First-principles data

When interstitial F in amorphous In-Ga-Zn oxide (In:Ga:Zn = 1:4:1) (at a site where it rests at charge -1 as a fluoride ion, with F bonded to Ga at 1.90 Å, In at 2.19 Å, Fermi level at the conduction band minimum, against ½F2) is calculated with r²SCAN (remark: a learned potential made the glass; not checked against measurements; one site in one model; includes a lasting rearrangement of the glass), the formation energy (charge -1) is -3.83 eV.
We ran r²SCAN on N_O with added H near the a-Al2O3/a-InGaZn4O7 interface (at a depth of 2.2 Å in amorphous InGaZn4O7 from interface 1) (remark: one site in one model; the glass itself may hold the carrier; the passivant doesn't stay bonded at the defect; includes a wider rearrangement of the stack; an unsure charge correction; its depth differs with its charge; the same calculation in HSE06 missed its lab check) and found that its transition level above valence band of amorphous InGaZn4O7 (+6/+5) is 0.09 eV.
When Hf on Ta's site in amorphous Ta50N32O18 (mean over sites) is calculated with RPBE on r2SCAN geometries (remark: not checked against measurements; a learned potential made the glass), the substitution energy (against bulk Hf and bulk Ta) is -0.61 eV.
We ran HSE on the O_i defect in hexagonal lanthana (spin state with total moment 1 μB for defect charge -1 and 0 μB for defect charge -2) (remark: one charge is never the lowest (negative U); the host also self-traps holes; such energies were too low in their lab check) and found that its vertical emission energy if radiative (hole capture at charge -2) is 0.41 eV and its vertical photoionization energy (hole release from charge -1) is 2.94 eV.
We ran r2SCAN+rVV10 on an m-ZrO2 (001) slab in vacuum (P21/c, 6 cation layers) (2x1 cell, bare film, Gd-doped at 2 Zr sites with 1 O vacancy, cell area 54 Å², dopants in the 2nd cation layer) (remark: not checked against measurements; includes a lasting rearrangement of the host; the k-mesh can miss a band edge; 4f levels left out) and found that its ionisation energy (face near the dopants) is 7.56 eV, its ionisation energy (far face) is 8.11 eV, its electron affinity (face near the dopants) is 3.35 eV, its electron affinity (far face) is 3.90 eV and its calculated band gap (counting any surface states) is 4.2 eV.
When antipolar orthorhombic (Pbca) Hf0.5Zr0.5O2 with S on 1.56% of the anion sites (stress-free, one quasi-random Hf16Zr16O63S cell) is calculated with HSE06 on r2SCAN+rVV10 geometries (remark: not checked against measurements), the highest filled level relative to the polar Pca21 phase's (aligned at the anions) is -0.05 eV and the lowest empty level relative to the polar Pca21 phase's (aligned at the anions) is -0.13 eV.
We ran PBE0-D3(BJ)/SMD//B3LYP-D4 with 12 explicit outer waters on the conversion of [Ge(H3SiO4)(OH)4]⁻ and H4SiO4 into [Ge(H3SiO4)2(OH)3(H2O)]⁻ in water (ligand, in any protonation state: silicate) (remark: not checked against measurements, and ωB97M-V/SMD's mean absolute error on binding constants is 2.5 log units) and found that its log10 of the equilibrium constant at 25 °C is -0.2.
We ran r²SCAN on a freestanding (100) thin film (t = 1.7 nm) of purple plague in Fm-3m, no. 225 (11 atomic planes, top and bottom surfaces terminated by aluminum) and found that its density of states at the Fermi level is 0.389 states/(eV atom).
When the Ni_Al defect in Al3InAs4 in P-43m, no. 215 (alloy with ordered site occupancies) is calculated with r2SCAN with HSE06 band edges (remark: such peaks were too low in GaN; this method missed its lab check on levels), the emission peak if radiative (electron capture at charge 0) is 1.31 eV.
When the gas-phase oxidative addition CoCl2 + H2O → CoH(OH)Cl2 is calculated with transition-state theory with Eckart tunneling on ωB97M-V//ωB97X-D3(BJ) (remark: this method missed its lab check on rates; needs a change of spin, so may be far slower; may be far slower at low pressure; a path in another spin may be far faster), the log10 of the rate constant in cm³ molecule⁻¹ s⁻¹ (100 °C, doublet path, high-pressure limit) is -51.8, the log10 of the rate constant in cm³ molecule⁻¹ s⁻¹ (200 °C, doublet path, high-pressure limit) is -43.4, the log10 of the rate constant in cm³ molecule⁻¹ s⁻¹ (300 °C, doublet path, high-pressure limit) is -37.9 and the log10 of the rate constant in cm³ molecule⁻¹ s⁻¹ (400 °C, doublet path, high-pressure limit) is -34.0.
When the prereactive complex in the gas-phase abstraction reaction of Nb(CH3)3Cl2 with CH3 forming Nb(CH2)(CH3)2Cl2 and CH4 (doublet state) is calculated with ωB97X-D3(BJ), the C-H distance (bond that the reaction breaks) is 1.10 Å, the C-H Mayer bond order (bond that the reaction breaks) is 0.92, the C-H distance (bond that the reaction forms) is 2.84 Å and the C-H Mayer bond order (bond that the reaction forms) is 0.00.
We ran r²SCAN on the Te_Si–S_Si pair in silicon (spin state with total moment 0 μB for defect charge +2 and 1 μB for defect charge +1) (remark: depends on the cell's size) and found that its mass-weighted displacement ΔQ between the charge states (+2/+1) is 0.49 amu^½ Å and its largest displacement of an atom between the charge states (+2/+1) is 0.03 Å.